Simulation summary

porous OSG low-k dielectric (SiCOH) with Si:CH3 = 3:2 (represented by Si27C18O45H54), reaction Si-CH3 + HCl → Si-Cl + CH4 of one molecule with one Si-CH3 bond, at one 1.84 Å bond picked for a low product, with the attacked Si bonded to 3 O and 1 C, and the leaving C to 3 H and 1 Si at angles of 110°, 111° and 111° to the bond
functional: rev-vdW-DF2 on r2SCAN+rVV10 geometries
remark: the same calculation in r2SCAN+rVV10 missed its lab check on reaction energies; the glass is a bond-switching model
reaction energy (from the free gas and the empty glass, with the by-product removed to the gas, negative if favourable): -1.00 eV

a 5-atom Pd cluster on bare TiN(100), lowest form found, unreacted with the surface
functional: r2SCAN+rVV10
remark: this method missed its lab check; the program warned about an electronic state
binding energy per atom against isolated adatoms (positive if bound): 0.75 eV
energy to detach one atom as an isolated adatom: 1.17 eV

gaseous 1,3-cyclohexadiene (chd), C atom (bonded to H and 2 C; C-C 1.34 to 1.50 Å; one of 2 alike), isolated molecule
functional: RPBE ΔSCF on r2SCAN+rVV10 geometries
core-level C 1s binding energy (from the vacuum level, calibrated to one measured line): 289.88 eV
core-level C 1s binding-energy shift (relative to C bonded to 4 H in gaseous CH4): -0.96 eV

the gas-phase abstraction SiBr4 + CH3 → SiBr3 + CH3Br
functional: ωB97X-D3(BJ)
C-Br distance (new bond in the second product): 1.93 Å
C-Br Mayer bond order (new bond in the second product): 1.00
Hirshfeld charge on the C in the second product: -0.10 e

a-Si3N4, reaction Si-N + HCl → Si-Cl + H-N of one molecule with one Si-N bond, lowest found in a search over such bonds
functional: r2SCAN+rVV10
remark: this method missed its lab check on reaction energies; a learned potential made the glass; the attacked bond doesn't fully break
reaction energy (from the free gas and the empty glass, negative if favourable): -0.13 eV

hydroxylated α-cristobalite SiO2(101) (single silanols, 4.9 OH/nm²), Zr atom (in C4H13N2Zr; bonded to H and 2 N, and to 2 O of the surface) of the adsorbed product of the step O-Zr(NMe2)3* → O-ZrH(NMe2)2* + MeN=CH2 (earlier: Zr(NMe2)4 binds at O-H and loses NMe2 as HNMe2), coverage 0.61 per nm²
functional: PBEsol ΔSCF on r2SCAN+rVV10 geometries
remark: not checked against measurements; the product may have lower forms; less sure for a transition metal in a compound
core-level Zr 3d5/2 binding-energy shift (relative to Zr bonded to 4 N in gaseous Zr(NMe2)4): 0.91 eV

a Si dangling bond (backed by two N and one O) near the interface of Si4O5N2 on Si(001), 1.9 Å into the amorphous Si4O5N2 from interface 1, total charge 0, reaction: Si• + NH3 → Si-NH2 + H
functional: hybrid DFT (HSE06)
remark: one path at one site in one model; the bonds that change differ from those named; the released atom ends up bonded, not free; not checked against measurements
reverse barrier: 1.22 eV

gas-phase elimination of an atomic chlorine anion from Ti(SiCl3)Cl3⁻ to leave Ti(SiCl3)Cl2
functional: ωB97M-V//ωB97X-D3(BJ)
remark: not checked against measurements
dissociation energy at 0 K: 3.42 eV

gas-phase dissociative electron attachment e⁻ + InMeCl2 → InCl2⁻ + CH3
functional: PBE0-D3(BJ)//ωB97X-D3(BJ)
remark: not checked against measurements
thermochemical threshold energy at 0 K: -0.64 eV

pair of neutral Ba and W atoms in vacuum, lowest electronic state found, spin-unrestricted
functional: scalar-relativistic PBE0
remark: unlike r2SCAN's
net number of unpaired spins (0.7 Å apart): 4
net number of unpaired spins (1.5 Å apart): 2
net number of unpaired spins (1.6 Å apart): 2
net number of unpaired spins (1.8 Å apart): 2
net number of unpaired spins (2 Å apart): 2

clean monoclinic ZrO2(-111) surface, Cl atom (in Cl4Si2; bonded to Si, and to Zr of the surface) of reacted Si2Cl6 (split into Cl4Si2 (on O and Zr) and 2 × Cl (on Zr)), coverage 0.75 per nm²
functional: r2SCAN on r2SCAN+rVV10 geometries
remark: other products may be lower
Bader charge of Cl (ground state): -0.73 e
Bader charge of Cl (with the core hole, counting its charge): 0.01 e
adsorbate's gain of Bader electrons with the core hole (which overstates the charge transfer): 0.17

gaseous SiCl(OH), name: chloro(hydroxo)silicon
functional: ωB97M-V//ωB97X-D3(BJ)
remark: not checked against measurements
vertical ionization energy: 10.12 eV
adiabatic ionization energy: 9.44 eV
vertical electron affinity: 0.03 eV
adiabatic electron affinity: 0.32 eV
anion vertical detachment energy: 0.57 eV

the gas-phase reaction RuF3 + NH3 → RuF2(NH2) + HF
functional: ωB97M-V//PBE0-D3(BJ)
remark: not checked against measurements; the saddle lies below the separated products; the reactants first form a complex; the products need a change of spin; the barrier from the reactants' complex may be much higher
activation enthalpy at 298 K (one step, from separated reactants): -45.5 kJ/mol
Gibbs energy of activation at 298 K and 1 bar (one step, from separated reactants): 0.0 kJ/mol
Gibbs energy of activation at 500 K and 1 bar (one step, from separated reactants): 31 kJ/mol
Gibbs energy of activation at 700 K and 1 bar (one step, from separated reactants): 62 kJ/mol

gas-phase dissociative electron attachment e⁻ + GeF4(NMe3) → GeF3(NMe3)⁻ (as loosely held pieces) + F
functional: r2SCAN-D4//ωB97X-D3(BJ)
remark: not checked against measurements
thermochemical threshold energy at 0 K: 2.31 eV

NaCl-type LaSe
functional: PBEsol + Boltzmann transport with electron-phonon scattering
remark: the same calculation in r2SCAN missed its lab check; without dispersion, so weakly bound layers or chains may lie too far apart
phonon-limited resistivity at 295 K: 17.7 μΩ cm
electron mean free path at 295 K, as ρλ over the phonon-limited resistivity: 6.73 nm

gas-phase dissociation YCl3(PH3)⁻ → YCl2(PH3)⁻ (as loosely held pieces) + Cl
functional: ωB97M-V//ωB97X-D3(BJ)
remark: not checked against measurements; a ground state's spin is unsure
dissociation energy at 0 K: 5.38 eV

gaseous HfF4(OMe2), name: (dimethyl ether)tetrafluorohafnium
functional: binary-encounter-Bethe (BEB) theory on Hartree-Fock orbitals with an ωB97M-V threshold
remark: not checked against measurements; Hartree-Fock's electronic state may differ from DFT's
electron-impact ionization rate coefficient (Maxwellian electrons, kT = 2 eV): 4.7e-17 m³/s
electron-impact ionization rate coefficient (Maxwellian electrons, kT = 3 eV): 6.7e-16 m³/s
electron-impact ionization rate coefficient (Maxwellian electrons, kT = 5 eV): 7.2e-15 m³/s
electron-impact ionization rate coefficient (Maxwellian electrons, kT = 10 eV): 5.7e-14 m³/s

amorphous ternary oxide containing indium and zinc in a mole ratio of 1 to 1, Zn atom (bonded to 4 O at 1.90 to 2.03 Å), defect-free, quenched sample 1
functional: DFT (r2SCAN)
remark: such values missed their lab check; a learned potential made the glass
quadrupole coupling C_Q of ⁶⁷Zn: -21.7 MHz
field-gradient asymmetry η: 0.63

SiMe3(NEt2) adsorbed on bare θ-TaN(0001), ending in Ta, coverage 1.12 per nm², intact
functional: r2SCAN+rVV10
remark: the surface is metastable, as it has a lower form; at best metastable, as a reacted form is lower in r2SCAN+rVV10
shortest bond from adsorbate N to surface Ta: 2.51 Å
shortest bond from adsorbate H to surface Ta: 2.23 Å
largest change in Si-N bond length on adsorption: 0.105 Å
largest change in C-N bond length on adsorption: 0.043 Å
largest change in C-H bond length on adsorption: 0.021 Å

low-density amorphous structure of InGaZnO4 at 4.75 grams per cubic centimetre, O atom (bonded to 1 In, 1 Ga and 1 Zn; to 2 In, 1 Ga and 1 Zn without the defect; 2.35 Å from the defect) at an O vacancy holding one H (charge +1; as H on metal; the missing O was bonded to 1 In, 1 Ga and 2 Zn; nearest metals Zn at 1.7 Å, Zn at 1.9 Å, Ga at 2.2 Å, In at 2.5 Å and Zn at 3.1 Å)
functional: LAK on r2SCAN geometries
remark: such values missed their lab check; a learned potential made the glass
quadrupole coupling C_Q of ¹⁷O: 4.49 MHz

4H-CSi in P6_3mc, hexagonal, La atom occupying a Si lattice site, 4H polytype, quasi-cubic (k) Si site, charge -1, no free-carrier scattering, 1e20 defects/cm³
functional: PBEsol (partly with r2SCAN force constants) + T-matrix and Boltzmann transport
remark: the same calculation in r2SCAN missed its lab check on dopants that give free carriers; from a small supercell, whose images affect the defect strongly
mean phonon-defect scattering rate from the mass change alone (2 THz): 1.8 ns⁻¹
mean phonon-defect scattering rate from the mass change alone (3 THz): 17 ns⁻¹
mean phonon-defect scattering rate from the mass change alone (4 THz): 180 ns⁻¹
mean phonon-defect scattering rate from the mass change alone (6 THz): 170 ns⁻¹
mean phonon-defect scattering rate from the mass change alone (8 THz): 64 ns⁻¹
mean phonon-defect scattering rate from the mass change alone (12 THz): 65 ns⁻¹

AlN, Au atom occupying an Al lattice site, with the pure elements as reservoirs
functional: hybrid DFT (HSE06)
remark: not checked against measurements
formation energy with Fermi level in mid gap: 7.94 eV
most stable charge with Fermi level in mid gap: -2 e
formation energy with Fermi level at valence band top (charge +1): 7.66 eV
formation energy with Fermi level at valence band top (charge 0): 8.83 eV
formation energy with Fermi level at valence band top (charge -1): 10.78 eV
formation energy with Fermi level at valence band top (charge -2): 13.54 eV

gas-phase reaction GeMe3(NHMe) → GeHMe3 + HN=CH2
functional: transition-state theory on PBE0-D3(BJ)
remark: not checked against measurements
log10 of the high-pressure rate constant in s⁻¹ (200 °C): -21.7
log10 of the high-pressure rate constant in s⁻¹ (300 °C): -15.7
log10 of the high-pressure rate constant in s⁻¹ (400 °C): -11.4

the gas-phase reaction Si(OCH3)3(CH2CH2CH3) + Si(OH)(CH3)(OSiH3)2 → Si(CH3)(OSiH3)2(OSi(OCH3)2(CH2CH2CH3)) + CH3OH, second reactant: a molecular model of a silanol beside a methyl; surface modeled: a low-k organosilicate
functional: PW6B95-D3(BJ)//ωB97X-D3(BJ)
remark: not checked against measurements
reaction enthalpy at 298 K: -45.5 kJ/mol